First-principles data

formula, space group, theory, remark, formation energy per atom [eV/atom]
CdIn2SnO6 (cadmium indium tin oxide), "P-6m2, hexagonal", r2SCAN meta-GGA, -, -1.49
SnZn6O7 (tin zinc oxide), "Imm2, orthorhombic", DFT (PBE), -, -1.33
Mg4MnO5 (magnesium manganese oxide), "I4/mmm, tetragonal", DFT (PBEsol), -, -2.49
Mn2BiAsO6, Cmc21, PBE+U, -, -1.89
PdCo2MnNi4, P-4m2, DFT (PBEsol), -, 0.03
HfZrGe2O8, P422, DFT (PBE), doubtful: it includes the strain energy of another functional's geometry, -2.48
TiHf2GeO8, "P2/m, monoclinic", DFT (PBEsol), -, -3.00
Ag2Cu7Sn2In intermetallic, "P3m1, trigonal", SevenNet-l3i5 (machine-learned potential), -, 0.05